compound	space group	functional	unscreened plasma frequency [eV]	√⟨v_F²⟩ [×10⁵ m/s]	figure of merit ρ_0λ [×10⁻¹⁶ Ω m²]	minimum unscreened plasma frequency [eV]	maximum plasma frequency [eV]	resistivity × MFP along the best axis [×10⁻¹⁶ Ω m²]
ZrAt2Cl	Cmcm	r2SCAN+rVV10	2.29	6.13	70.9	0.59	3.86	28.7
Sr3Ni4Zn2	C2/m	r²SCAN	3.55	4.48	18.4	2.56	4.71	11.6
Lu3Pd4	R-3	r²SCAN	3.34	4.85	22.5	3.22	3.40	22.3
SrZnAl2	Cmcm	r²SCAN	4.15	6.98	20.9	4.07	4.22	19.2
V4SiAs2	I4/mcm	r²SCAN	1.99	1.86	24.8	1.73	2.43	18.0
Mg2ZnIn8	P4/mmm	r²SCAN	7.52	11.6	10.6	7.15	7.70	10.1
Ba5RhP	P21/m	r2SCAN+rVV10	1.01	2.09	107	0.32	1.25	69.0
CaBi2NbO8	Cmmm	r²SCAN	2.53	4.76	37.3	1.17	3.16	23.5
Ru2GeP	P21/c	r²SCAN	1.57	2.24	48.1	1.44	1.75	40.3
Pd8InGa2	C2/m	r²SCAN	5.08	6.64	13.4	4.75	5.53	11.2
Pd2Pt3Ga2	C2/m	r²SCAN	4.82	5.52	12.8	4.42	5.12	11.7
Ca8Ag2In	Cm	r²SCAN	2.30	2.82	28.4	1.97	2.53	24.3
ZnIn4	I4/m	r²SCAN	10.16	15.5	7.71	10.05	10.21	7.68
Rb2InSb2	C2/m	r2SCAN+rVV10	0.86	1.80	146	0.37	1.36	63.5
RhPd2Zn3	P4/mmm	r²SCAN	5.55	8.59	14.6	5.28	5.68	13.2
Ag6AuSb	P-1	r²SCAN	4.75	8.46	19.6	4.51	4.87	18.3
Y6Zn2S	P21/c	r²SCAN	1.32	1.90	57.5	0.90	1.72	34.5
ZrTi2Ge	Cmcm	r²SCAN	3.13	2.76	14.3	2.03	4.00	8.81
La2Y3Se4	Immm	r2SCAN+rVV10	3.51	4.63	20.2	2.93	3.78	16.9
MgAuIn	P-62m	r²SCAN	6.33	9.58	12.4	6.19	6.61	11.7
CaCuGa	C2/m	r²SCAN	4.23	5.63	17.1	3.43	4.71	15.1
Zr5MoRu4	P4/mmm	r²SCAN	4.57	5.54	14.5	3.53	5.02	11.7
MgNiAl9	P63/mmc	r²SCAN	5.16	7.63	15.1	5.04	5.39	14.1
BaLa4In5	P4/mmm	r²SCAN	3.17	4.75	29.7	2.57	3.43	23.5